Computed values

| Compound | Symmetry | Functional | Remark | Formation energy [eV per atom] |
|---|---|---|---|---|
| Sc4GaN5 | R-3m | PBEsol | - | -1.7 |
| Co$_2$AgSn | No. 225 | PET-OMat-S (machine-learned potential) | not the ground state | 0.2 |
| In$_3$CuS$_3$Te$_2$ | No. 189 | PBE | - | -0.2 |
| B2 W$_{0.5}$Mo$_{0.5}$ | - | SevenNet-0 (machine-learned potential) | - | 0.0 |